First-principles data

(110) Ag3In2Sn2 surface (C2/m, monoclinic), 9.0 Å film by r2SCAN meta-GGA → calculated E_gap 0.00 eV
(100) In2BPAs2 surface (Imm2, orthorhombic), 7.6 Å film by v2-sregTM (remark: doubtful: the gap is so narrow that the bands may be crossed or inverted) → calculated E_gap 0.02 eV
K2MgH4 (I4/mmm, tetragonal) by r2SCAN meta-GGA → calculated E_gap 4.03 eV
(001) theta-CuGa2 surface, 17.3 Å film by r2SCAN meta-GGA → calculated E_gap 0.00 eV